{"compound": "β-gallia", "system": "(Fe(Ga)–Zr(Ga)) defect complex, charge +1, spin 5/2, on the Ga site with 6 O at a mean 2.00 Å and the Ga site with 6 O at a mean 2.00 Å, about C1 symmetry, nucleus: Fe with 6 O at 1.92 to 2.18 Å, part of the defect and with the most spin", "method": "DD-PBE0 on HSE06 geometries", "remark": "transition-metal guests' couplings missed their lab check; the orbital term is left out, and may be large", "isotropic ⁵⁷Fe hyperfine coupling constant A_iso [MHz]": -21.3, "iron-57 axial hyperfine constant (A∥ − A_iso)/2 [MHz]": 0.07}